| compound | symmetry | case | method | remark | result |
|---|---|---|---|---|---|
| bare (001) surface of monoclinic HfO2 | - | etch step *HfF2 + HF(g) → *HfF2-F + H (on 1 O), where F is shared with Hf (HF splitting its H-F bond; once the site has reacted with 2 HF), lateral cell area of 1.06 nm² | rev-vdW-DF2//r²SCAN+rVV10 | not checked against measurements; a barrierless path may exist; a higher saddle may lie on the way; a lower path may exist; the product is barely a minimum; the saddle covers only a later part of the step; the saddle covers only part of the step; the saddle may be that of another motion; the surface is metastable, as it has a lower form | Eb,rev 0.01 eV |
| elementary step Al(CH3)2Cl* → Al(CH3)2* + Cl* on the Al-terminated (110) surface of Al3Ti at a preadsorbed Al coverage of 17.1 nm⁻² | - | simulation cell of 1.4 nm² in the surface plane | harmonic transition-state theory on rev-vdW-DF2 | this method missed its lab check on clean surfaces' barriers; may be too fast, as any rise to the separated fragments isn't counted | lg(k_fwd/s⁻¹) at 200 °C 9.3; lg(k_fwd/s⁻¹) at 300 °C 10.0; lg(k_fwd/s⁻¹) at 400 °C 10.5; base-10 logarithm of the reactive sticking coefficient at 300 °C -0.1 |
| a-In–Ga–Zn–O with cation ratio In:Ga:Zn = 3:2:1 | - | Ga atom (bonded to 5 O; 2.93 Å from the defect) at interstitial H (charge -1; as H on metal; nearest metals In at 1.8 Å, Ga at 2.4 Å, Ga at 2.9 Å, In at 2.9 Å and Zn at 3.0 Å) | DFT-r2SCAN | not checked against measurements; a learned potential made the glass; usually not the lowest form at this charge; without the cell's charged background, about 0.2 eV higher per unit of positive charge; with the core hole its sign may differ | initial-state Ga 1s core-level binding energy shift relative to the Ga average in the defect-free film -0.24 eV; initial-state chemical shift of the Ga 1s XPS binding energy from the same atom's defect-free value 0.00 eV |
| wurtzite gallium nitride | P6_3mc, hexagonal | (Al_Ga–Be_Ga) defect complex, spin state with total moment 1 μB for defect charge 0 and 0 μB for defect charge -1 | HISS | this method missed its lab check | transition level ε(0/-) measured from the VBM 0.92 eV; transition level ε(0/-) measured down from the CBM 3.14 eV |
| a-In–Ga–Zn–O with cation ratio In:Ga:Zn = 3:1:1 | - | O atom (bonded to 2 In and 1 Ga; 2.99 Å from the defect) at an O vacancy holding one H (charge -1; as H on metal; the missing O was bonded to 3 In and 1 Zn; nearest metals In at 2.0 Å, Zn at 2.2 Å, In at 2.3 Å, In at 2.3 Å and Ga at 3.0 Å) | LAK on r²SCAN geometries | such values missed their lab check; a learned potential made the glass; it may ionize in a larger cell; metals trap two of the electrons, and in HSE06 such forms are almost never as stable as charge +1; includes a lasting rearrangement of the glass | ¹⁷O quadrupolar coupling constant C_Q 5.02 MHz |
| α-alumina | R-3c, rhombohedral | (Ga_Al–Mg_Al) defect complex, q = -1 | DFT-r2SCAN | - | ⟨q_Bader⟩ over 2 O atoms at 1.4 Å from the defect centre -1.56 e; q_Bader(O) for one atom 2.3 Å from the defect center (lower of 2 distinct values at this distance) -1.67 e; net Bader charge of one oxygen atom located 2.3 Å from the center of the defect, for the higher-valued of 2 kinds of site there -1.61 e; q_Bader(O) for one atom 2.6 Å from the defect center (lower of 2 distinct values at this distance) -1.66 e; net Bader charge of one oxygen atom located 2.6 Å from the center of the defect, for the higher-valued of 2 kinds of site there -1.58 e; net Bader charge of one aluminum atom located 2.7 Å from the centre of the defect 2.52 e |
| wurtzite-type AlN(0001) layer contacted on both sides by grounded RhAl(110) electrodes | - | 8 cation planes thick, CsCl-type RhAl strained to fit the film, abrupt single-domain model, polarized from bottom to top, with one N moved from the film's outermost layer into the electrode at the top interface, one per 83 Å², neutral cell, planes counted from the interface that the polarization points away from | r²SCAN+rVV10 | not checked against measurements; the electrode is strained by up to 6.4% | shift of the local bands in cation layer 7 caused by the defect, measured from the Fermi energy -0.19 eV; shift of the local bands in cation layer 8 caused by the defect, measured from the Fermi energy -0.22 eV |
| Sc/V co-doped orthorhombic Pbcn HfO2 with 9.38% Sc and 9.38% V on the cation sites | - | relaxed lattice parameters and positions (zero stress), one Hf26Sc3V3O64 SQS, no configurational averaging | DFT-r2SCAN | not checked against measurements | energy relative to the polar orthorhombic Pca2_1 phase -12.2 meV per formula unit |
| Si vacancy with added 4 H near the interface of pseudomorphic Si0.75Ge0.25 on Si(001) | - | z = 3.4 Å into Si, with z = 0 at interface 1 | DFT-r2SCAN | one site in one model; not checked against measurements | energy released on binding 4 free H atoms, EF at mid-gap of Si0.75Ge0.25 12.24 eV; binding energy vs. 4 free H atoms (bound if > 0), Fermi energy at the conduction-band minimum of Si0.75Ge0.25 11.79 eV |
| vacancy-compensated Be-doped Hf0.5Zr0.5O2 in the antipolar Pbca structure, 3.12% Be on cation sites, 1.56% V_O on O sites | - | film constrained in plane to the (001) net of the polar phase, biaxially strained by +2%, own lowest-energy orientation, alloy modeled by one Zr16Hf15BeO63 SQS | HSE06 on r²SCAN+rVV10 geometries | not checked against measurements | energy relative to the polar orthorhombic Pca2_1 film -10.4 meV per formula unit |
| germanium (100)-(2×1) with a single hydrogen on each dimer atom, after 1.6 H per nm² are replaced by chlorine | - | lateral cell area of 1.28 nm² | r²SCAN+rVV10 | this method missed its lab check on level shifts | vacuum level shift relative to the unmodified surface, referenced to the electrostatic potential deep in the slab 0.59 eV |
| Ga2O3 in the amorphous state | - | O atom (neighbours Ga at 1.84 Å (which has 4 O), Ga at 1.85 Å (4 O), Ga at 2.13 Å (5 O)), undefected host, quenched structure no. 7 | DFT-r2SCAN | not checked against measurements; a learned potential made the glass | initial-state O 1s core-level binding energy shift relative to the O average in the defect-free film 0.02 eV |